DFT results

BaCuGe [P-6m2] was studied in r²SCAN, from the Fermi surface, where its average plasma frequency ω_p equals 4.22 eV.